Simulation summary

Q: What does r²SCAN+U give for NbV3(PO4)6 in P1?
A: The shortest P–O bond length is 1.50 Å, the shortest V–O bond length is 1.81 Å and the shortest Nb–O bond length is 1.93 Å.

Task: estimate the r²SCAN+rVV10 result for RbNaLiAs in R3m.
Answer: shortest Li–As bond length 2.73 Å, shortest Na–As bond length 2.90 Å and shortest Rb–Na bond length 3.37 Å

Task: estimate the DFT (r2SCAN) result for HfPd6Au2 in P42/mnm.
Answer: shortest Hf–Pd bond length 2.76 Å and shortest Pd–Au bond length 2.78 Å

Task: estimate the DFT (r2SCAN) result for Ba3Ga2Ge2 in Immm.
Answer: minimum Ga–Ga interatomic distance 2.47 Å, shortest Ga–Ge bond length 2.59 Å, shortest Ba–Ga bond length 3.48 Å and shortest Ba–Ge bond length 3.48 Å

Task: estimate the DFT (r2SCAN) result for Ta3V3B4 in Amm2.
Answer: minimum B–B interatomic distance 1.80 Å, shortest V–B bond length 2.34 Å and shortest Ta–B bond length 2.39 Å

Task: estimate the DFT (r2SCAN) result for SrMoON2 in P21/c.
Answer: shortest Mo–N bond length 1.77 Å, shortest Mo–O bond length 1.93 Å and shortest Sr–O bond length 2.48 Å

Q: What does DFT (r2SCAN) give for Cs4AgCa3F12 in Im-3m?
A: The shortest Ag–F bond length is 2.24 Å, the shortest Ca–F bond length is 2.25 Å and the shortest Cs–F bond length is 3.18 Å.

Task: estimate the DFT (r2SCAN) result for MnFe2 in Cmcm.
Answer: minimum Fe–Fe interatomic distance 2.53 Å and minimum Mn–Mn interatomic distance 2.60 Å

Task: estimate the r²SCAN+rVV10 result for Y4AsTeSe2 in P2/m.
Answer: shortest Y–Se bond length 2.82 Å, shortest Y–As bond length 2.85 Å and shortest Y–Te bond length 3.04 Å

Q: What does DFT (r2SCAN) give for Ca4BiAsO in I4mm?
A: The shortest Ca–O bond length is 2.32 Å, the shortest Ca–As bond length is 2.95 Å and the shortest Ca–Bi bond length is 3.23 Å.

Task: estimate the r²SCAN+rVV10 result for PBr7 in Pnma.
Answer: shortest P–Br bond length 2.16 Å and minimum Br–Br interatomic distance 2.42 Å

Q: What does DFT (r2SCAN) give for Sr2Pt3GaGe4 in P-4m2?
A: The shortest Pt–Ge bond length is 2.51 Å, the shortest Ga–Ge bond length is 2.61 Å and the shortest Sr–Ge bond length is 3.32 Å.

Task: estimate the DFT (r2SCAN) result for BaPdSbO6 in P312.
Answer: shortest Pd–O bond length 1.98 Å, shortest Sb–O bond length 1.99 Å and shortest Ba–O bond length 2.69 Å

Task: estimate the r²SCAN+rVV10 result for Cu(HSeO3)2·2H2O in P21/c.
Answer: shortest H–O bond length 0.98 Å, shortest Se–O bond length 1.69 Å and shortest Cu–O bond length 1.93 Å

Task: estimate the DFT (r2SCAN) result for Sr2Mg6Al in C2/m.
Answer: shortest Mg–Al bond length 2.81 Å, minimum Mg–Mg interatomic distance 2.96 Å and shortest Sr–Mg bond length 3.52 Å

Task: estimate the DFT (r2SCAN) result for HfZr2Ni4As4 in Pm.
Answer: shortest Ni–As bond length 2.35 Å, shortest Zr–As bond length 2.61 Å and shortest Hf–As bond length 2.73 Å